According to r²SCAN+rVV10, C14H16MnN2O6 (P21/c) has a B/G ratio of 2.84, a longitudinal speed of sound of 4.17 km/s, a speed of sound (transverse waves) of 2.04 km/s, a mean sound velocity vm of 2.30 km/s, a θD of 327 K and a glass limit of κ_lat of 1.0 W/(m·K).
At the r²SCAN+U level, RhGaCoO4 (P4_122) shows a B/G ratio of 2.75, a longitudinal speed of sound of 6.71 km/s, a speed of sound (transverse waves) of 3.32 km/s, a mean sound velocity vm of 3.73 km/s, a θD of 503 K and a glass limit of κ_lat of 1.5 W/(m·K).
At the DFT-r2SCAN level, AuPdBaGe2 (P4/nmm) (remark: metallic, and in good metals electrons carry most of the heat) shows a B/G ratio of 2.52, a longitudinal speed of sound of 3.73 km/s, a speed of sound (transverse waves) of 1.90 km/s, a mean sound velocity vm of 2.13 km/s, a θD of 227 K and a glass limit of κ_lat of 0.54 W/(m·K).
According to DFT-r2SCAN, Bi2CaO4 (Imma) has a B/G ratio of 4.81, a longitudinal speed of sound of 4.40 km/s, a speed of sound (transverse waves) of 1.77 km/s, a mean sound velocity vm of 2.01 km/s, a θD of 233 K and a glass limit of κ_lat of 0.67 W/(m·K).
At the DFT-r2SCAN level, IrCu3La6Sr2O16 (C2/m) shows a B/G ratio of 3.09, a longitudinal speed of sound of 5.20 km/s, a speed of sound (transverse waves) of 2.47 km/s, a mean sound velocity vm of 2.78 km/s, a θD of 345 K and a glass limit of κ_lat of 0.98 W/(m·K).
According to DFT-r2SCAN, SnPtRh6 (C2/m) (remark: metallic, and in good metals electrons carry most of the heat) has a B/G ratio of 2.31, a longitudinal speed of sound of 5.35 km/s, a speed of sound (transverse waves) of 2.81 km/s, a mean sound velocity vm of 3.14 km/s, a θD of 382 K and a glass limit of κ_lat of 1.0 W/(m·K).
At the r²SCAN+rVV10 level, AlBa2SiP (P2_1/m) shows a B/G ratio of 1.97, a longitudinal speed of sound of 3.86 km/s, a speed of sound (transverse waves) of 2.12 km/s, a mean sound velocity vm of 2.37 km/s, a θD of 222 K and a glass limit of κ_lat of 0.45 W/(m·K).
At the DFT-r2SCAN level, β-Li3TaO4 (C2/c) shows a B/G ratio of 1.57, a longitudinal speed of sound of 5.63 km/s, a speed of sound (transverse waves) of 3.31 km/s, a mean sound velocity vm of 3.67 km/s, a θD of 519 K and a glass limit of κ_lat of 1.5 W/(m·K).
According to DFT-r2SCAN, Y2VB6 (P6/mmm) (remark: metallic, and in good metals electrons carry most of the heat) has a B/G ratio of 1.15, a longitudinal speed of sound of 8.70 km/s, a speed of sound (transverse waves) of 5.52 km/s, a mean sound velocity vm of 6.07 km/s, a θD of 820 K and a glass limit of κ_lat of 2.3 W/(m·K).
According to r²SCAN+rVV10, NiCa (R-3m) (remark: metallic, and in good metals electrons carry most of the heat) has a B/G ratio of 2.13, a longitudinal speed of sound of 4.12 km/s, a speed of sound (transverse waves) of 2.21 km/s, a mean sound velocity vm of 2.47 km/s, a θD of 254 K and a glass limit of κ_lat of 0.57 W/(m·K).
At the r²SCAN+U level, ScAlV2O6 (P1) shows a B/G ratio of 2.27, a longitudinal speed of sound of 8.86 km/s, a speed of sound (transverse waves) of 4.67 km/s, a mean sound velocity vm of 5.22 km/s, a θD of 718 K and a glass limit of κ_lat of 2.2 W/(m·K).
At the DFT-r2SCAN level, FeNiRhIr (Pmm2) (remark: metallic, and in good metals electrons carry most of the heat) shows a B/G ratio of 2.08, a longitudinal speed of sound of 5.48 km/s, a speed of sound (transverse waves) of 2.97 km/s, a mean sound velocity vm of 3.31 km/s, a θD of 422 K and a glass limit of κ_lat of 1.2 W/(m·K).
According to r²SCAN+U, CaMn3P4O14 (P2_1/c) has a B/G ratio of 2.14, a longitudinal speed of sound of 6.49 km/s, a speed of sound (transverse waves) of 3.48 km/s, a mean sound velocity vm of 3.89 km/s, a θD of 508 K and a glass limit of κ_lat of 1.4 W/(m·K).
According to DFT-r2SCAN, BeLiN2H5F4 (Pna2_1) has a B/G ratio of 2.18, a longitudinal speed of sound of 5.61 km/s, a speed of sound (transverse waves) of 2.99 km/s, a mean sound velocity vm of 3.35 km/s, a θD of 491 K and a glass limit of κ_lat of 1.6 W/(m·K).
At the DFT-r2SCAN level, Tl2SiF6 (Fm-3m) shows a B/G ratio of 4.14, a longitudinal speed of sound of 2.36 km/s, a speed of sound (transverse waves) of 1.01 km/s, a mean sound velocity vm of 1.14 km/s, a θD of 133 K and a glass limit of κ_lat of 0.37 W/(m·K).
According to r²SCAN+rVV10, CdCa2Sb2 (Pnma) has a B/G ratio of 1.47, a longitudinal speed of sound of 3.82 km/s, a speed of sound (transverse waves) of 2.28 km/s, a mean sound velocity vm of 2.52 km/s, a θD of 244 K and a glass limit of κ_lat of 0.49 W/(m·K).